Computed values

crystal & space group & system & functional & remark & result \\
\hline
LiAs & P21/c & (001) surface, 9.4 Å film & r²SCAN & - & calculated band gap 1.23 eV \\
Cu$_{12}$Nb$_2$Ti & I4/m, No. 87 & - & r²SCAN+rVV10 & doubtful: it includes the strain energy of another functional's geometry & energy of mixing from NbCu4 and TiCu4 in the I4/m structure 4.170 meV/atom \\
Ga$_2$ZnSr$_2$ & C2/m, No. 12 & (010) surface, 9.4 Å slab & HSE & doubtful: it includes the strain energy of another functional's geometry & surface energy 0.73 J/m2 \\
Al$_2$InTi$_3$ & P4/mmm, No. 123 & Mo on the Ti site (next to 8 Al and 4 Ti), 1/12 substitution & TM & - & density of states within about 0.4 eV of the Fermi level 0.789 states/eV per atom \\
ZnCo$_2$Si & P4/mmm, No. 123 & - & SevenNet-l3i5 (machine-learned potential) & - & bulk modulus 190 GPa \\
BiIn$_3$Ni$_2$ & Fmm2, No. 42 & - & GGA-PBEsol & - & density of states within about 0.4 eV of the Fermi level 0.488 states/eV per atom \\
CuPt$_2$ & Pnma, No. 62 & (001) surface, 8.1 Å slab & r²SCAN & - & surface energy 1.82 J/m2 \\
CuNi$_4$Co$_3$ & P2/m, No. 10 & - & HSEsol & - & density of states within about 0.4 eV of the Fermi level 0.294 states/eV per atom; spin polarisation near the Fermi level -28.21 %; largest spin moment on one atom 2.139 μB \\
Pt$_{10}$Sc$_2$SbAs & I4/mmm, No. 139 & - & HSEsol & doubtful: the average over energy may be far from the value at the Fermi level itself, and can even change the other way & density of states within about 0.4 eV of the Fermi level 0.147 states/eV per atom \\
Li2CaHfF8 & I-4 & neutral F vacancy (next to 1 Li), 24-atom cell & r²SCAN+rVV10 & - & net spin moment of the cell 1 μB; largest spin moment on one atom 0.152 μB \\
Ga$_4$Cr & R-3m, No. 166 & W on the Cr site, 1/5 substitution & PET-OMat-S (machine-learned potential) & - & substitution energy 0.61 eV \\
ZB GaAs & - & Mo on the Ga site, 1/16 substitution & PET-OMat-S (machine-learned potential) & - & substitution energy 2.64 eV \\